Calculated properties

At the SevenNet-0 (machine-learned potential) level, HfZrWC2 (space group R3m) shows an energy of formation of -0.58 eV per atom.
According to RPA@r2SCAN, Ta2NbW3C4 (space group Pm) (remark: doubtful: it includes the strain energy of another functional's geometry) has an energy of formation of -0.38 eV per atom.
According to PET-OMAD-S (machine-learned potential), Mg4AsPN6 (space group Cm) has an energy of formation of -0.80 eV per atom.
According to DFT (PBEsol), Ca2MgPd2 (space group Immm) has an energy of formation of -0.63 eV per atom.
At the WC level, Al4N2AsSb (space group Pmm2) (remark: doubtful: it includes the strain energy of another functional's geometry) shows an energy of formation of -0.47 eV per atom.
At the r2SCAN meta-GGA level, HfVO4 (space group I41md) shows an energy of formation of -3.12 eV per atom.
According to PET-OMat-S (machine-learned potential), In4GaAs2Bi3 (space group R3m) has an energy of formation of -0.04 eV per atom.
At the r2SCAN meta-GGA level, TaIr2Cu (space group I4/mmm) shows an energy of formation of -0.49 eV per atom.
At the PET-OMat-S (machine-learned potential) level, ordered In0.25Ga0.75P0.75Sb0.25 (space group Pm) shows an energy of formation of -0.23 eV per atom.
At the MACE-MPA-0+D3(BJ) (machine-learned potential) level, Sr3SSe2 (space group P-3m1) shows an energy of formation of -2.20 eV per atom.
At the SevenNet-l3i5+D3(BJ) (machine-learned potential) level, Sc7InN8 (space group I4/mmm) shows an energy of formation of -1.82 eV per atom.
At the MACE-MPA-0 (machine-learned potential) level, Ni2AuSn2 (space group P3m1) shows an energy of formation of -0.21 eV per atom.
At the DFT (PBEsol) level, Mg4PtAgGe2 (space group P-6m2) shows an energy of formation of -0.30 eV per atom.
According to PET-MAD-S 1.6 (machine-learned potential), RbSnInF6 (space group P1) (remark: doubtful) has an energy of formation of -2.73 eV per atom.
According to HSE06 hybrid DFT, BeCdHgZnS4 (space group Pm) has an energy of formation of -0.74 eV per atom.
According to DFT-LDA, CuAg2SnSe4 (space group I-4) (remark: doubtful: it includes the strain energy of another functional's geometry) has an energy of formation of -0.16 eV per atom.
At the r2SCAN meta-GGA level, Mg3Hg2ZnTe6 (space group P3m1) shows an energy of formation of -0.67 eV per atom.
At the optPBE-vdW level, CoMg (space group Pm-3m) shows an energy of formation of 0.18 eV per atom.
At the DFT (PBEsol) level, Al3AsSb2 (space group P3m1) shows an energy of formation of -0.18 eV per atom.
According to r2SCAN meta-GGA, NbPd2Sn (space group Fm-3m) has an energy of formation of -0.30 eV per atom.
At the DFT (PBEsol) level, 2H delafossite GaCuO2 shows an energy of formation of -1.41 eV per atom.
According to optPBE-vdW, ordered Hf0.5Zr0.5S1.25Te0.75 (space group Pm) has an energy of formation of -1.41 eV per atom.
According to rVV10, C3BrN (space group P21/m) (remark: doubtful: it relaxed to a cell whose proportions differ from the given one's by over 8%) has an energy of formation of 0.57 eV per atom.
At the SevenNet-l3i5 (machine-learned potential) level, Hf2VCN2 (space group Imm2) (remark: not the ground state) shows an energy of formation of -1.26 eV per atom.